First-principles data

At the DFT (LDA) level, cubic Ag2O (space group Pn-3m) shows a wavenumber of the lowest-lying optical phonon at the Brillouin zone centre (negative if imaginary) of 41.10 cm^-1. At the GFN1-xTB (tight binding) level, CuPt-ordered Ga0.5Al0.5As (space group R3m) shows a wavenumber of the lowest-lying optical phonon at the Brillouin zone centre (negative if imaginary) of 44.33 cm^-1. According to DFT (PBEsol), wurtzite Si0.5Ge0.5 has a wavenumber of the lowest-lying optical phonon at the Brillouin zone centre (negative if imaginary) of 65.71 cm^-1. At the DFT (PBEsol) level, CoSe (space group P63/mmc) (uniaxial strain ε = -3.6% along [0001]) shows a wavenumber of the lowest-lying optical phonon at the Brillouin zone centre (negative if imaginary) of 41.82 cm^-1. At the PET-OMat-S (machine-learned potential) level, PbMgTa2N4 (space group I-4m2) shows a wavenumber of the lowest-lying optical phonon at the Brillouin zone centre (negative if imaginary) of -146.7 cm^-1. At the DFT (PBE) level, a two-dimensional structure of TaPtS4 shows a wavenumber of the lowest-lying optical phonon at the Brillouin zone centre (negative if imaginary) of -99.49 cm^-1. At the MACE-MPA-0 (machine-learned potential) level, Mg2CdZn2O5 (space group R3m) shows a wavenumber of the lowest-lying optical phonon at the Brillouin zone centre (negative if imaginary) of 46.13 cm^-1. According to DFT (LDA), half-Heusler TiNiSn (space group F-43m) has a wavenumber of the lowest-lying optical phonon at the Brillouin zone centre (negative if imaginary) of 232.3 cm^-1. According to DFT (PBEsol), TiSiO4 (space group Cmmm) (remark: doubtful) has a wavenumber of the lowest-lying optical phonon at the Brillouin zone centre (negative if imaginary) of 91.96 cm^-1. At the DFT (LDA) level, sinoite (Si2N2O) (at a pressure of 8 GPa) shows a wavenumber of the lowest-lying optical phonon at the Brillouin zone centre (negative if imaginary) of 210.4 cm^-1. At the DFT (PBEsol) level, PdPtGe (space group Amm2) shows a wavenumber of the lowest-lying optical phonon at the Brillouin zone centre (negative if imaginary) of 56.77 cm^-1. According to MACE-MPA-0 (machine-learned potential), ScCu2GaO4 (space group P-3m1) (+3% (0001) biaxial strain, out-of-plane dimension fixed) has a wavenumber of the lowest-lying optical phonon at the Brillouin zone centre (negative if imaginary) of 52.69 cm^-1. According to MACE-MPA-0 (machine-learned potential), Cu3In5Al (space group P3m1) has a wavenumber of the lowest-lying optical phonon at the Brillouin zone centre (negative if imaginary) of 40.62 cm^-1. According to DFT (PBEsol), GaAl2B3N6 (space group P3m1) (+4.5% shear deformation between [11-20] and [1-100]) has a wavenumber of the lowest-lying optical phonon at the Brillouin zone centre (negative if imaginary) of 101.7 cm^-1, a one-third of the trace of the high-frequency dielectric tensor of 5.114 and a polarization-averaged long-wavelength refractive index of 2.261. According to SevenNet-l3i5 (machine-learned potential), Sc2TiAlO6 (space group Fm-3m) has a wavenumber of the lowest-lying optical phonon at the Brillouin zone centre (negative if imaginary) of -340.5 cm^-1. According to PET-OMAD-S (machine-learned potential), CdHg2S3 (space group Cm) has a wavenumber of the lowest-lying optical phonon at the Brillouin zone centre (negative if imaginary) of 22.82 cm^-1. At the PET-OMAD-S (machine-learned potential) level, ZnO shows a wavenumber of the lowest-lying optical phonon at the Brillouin zone centre (negative if imaginary) of 85.81 cm^-1. According to CHGNet 0.3.0 (machine-learned potential), La2TiMnO6 (space group P4/mmm) has a wavenumber of the lowest-lying optical phonon at the Brillouin zone centre (negative if imaginary) of -167.1 cm^-1. According to vdW-DF, α-Zr has a wavenumber of the lowest-lying optical phonon at the Brillouin zone centre (negative if imaginary) of 74.82 cm^-1. At the SevenNet-0+D3(BJ) (machine-learned potential) level, NaMgAs (space group P4/nmm) (+1.2% biaxial strain in the (001) plane) shows a wavenumber of the lowest-lying optical phonon at the Brillouin zone centre (negative if imaginary) of 91.74 cm^-1. At the GFN1-xTB (tight binding) level, CuPt-ordered In0.5Ga0.5P (space group R3m) (biaxial ε∥ = +2%, (0001) plane) shows a wavenumber of the lowest-lying optical phonon at the Brillouin zone centre (negative if imaginary) of 55.33 cm^-1. According to GFN1-xTB (tight binding), Ti3SiC4 (space group P-43m) has a wavenumber of the lowest-lying optical phonon at the Brillouin zone centre (negative if imaginary) of 153.9 cm^-1. At the DFT (PBEsol) level, Ba2AlNbO6 (space group Fm-3m) shows a wavenumber of the lowest-lying optical phonon at the Brillouin zone centre (negative if imaginary) of 137.8 cm^-1, a one-third of the trace of the high-frequency dielectric tensor of 4.942, a polarization-averaged long-wavelength refractive index of 2.223 and a signed birefringence (nε − nω) of 0.000. According to PET-OMat-S (machine-learned potential), PtNi2 (space group P-3m1) has a wavenumber of the lowest-lying optical phonon at the Brillouin zone centre (negative if imaginary) of 91.75 cm^-1. According to DFT (PBE), NbN (space group I41md) (-2.25% (001) biaxial strain, out-of-plane dimension fixed) has a wavenumber of the lowest-lying optical phonon at the Brillouin zone centre (negative if imaginary) of 225.7 cm^-1. According to DFT (PBE), BiGa2N3 (space group P3m1) has a wavenumber of the lowest-lying optical phonon at the Brillouin zone centre (negative if imaginary) of 30.86 cm^-1. According to DFT (PBE), zinc-blende AlP (space group F-43m) (biaxial ε∥ = -2.4%, (110) plane) has a wavenumber of the lowest-lying optical phonon at the Brillouin zone centre (negative if imaginary) of 439.8 cm^-1. At the MACE-MPA-0+D3(BJ) (machine-learned potential) level, Li2HfTeO6 (space group R3) shows a wavenumber of the lowest-lying optical phonon at the Brillouin zone centre (negative if imaginary) of 152.7 cm^-1. At the PET-MAD-S 1.6 (machine-learned potential) level, HfNb2WN4 (space group Pmm2) shows a wavenumber of the lowest-lying optical phonon at the Brillouin zone centre (negative if imaginary) of 119.3 cm^-1. At the optB88-vdW level, h-BN (space group P63/mmc) (+1.5% shear strain between [11-20] and [1-100]) shows a wavenumber of the lowest-lying optical phonon at the Brillouin zone centre (negative if imaginary) of 58.72 cm^-1. At the Stillinger-Weber (force field) level, Cd2ZnS2Se (space group I-4m2) (+1% biaxial strain in the (001) plane, other dimensions held) shows a wavenumber of the lowest-lying optical phonon at the Brillouin zone centre (negative if imaginary) of 81.79 cm^-1. At the PET-MAD-S 1.6+D3(BJ) (machine-learned potential) level, YSc2InN4 (space group I4/mmm) (+2.25% shear deformation between [110] and [001]) shows a wavenumber of the lowest-lying optical phonon at the Brillouin zone centre (negative if imaginary) of 163.7 cm^-1.